Cu3GaV4O14 [P1]
functional: r2SCAN+U
calculated whole band gap of the insulating spin: 1.96 eV

Na3Pu3VS8 [R-3m]
functional: DFT (r2SCAN)
calculated whole band gap of the insulating spin: 2.74 eV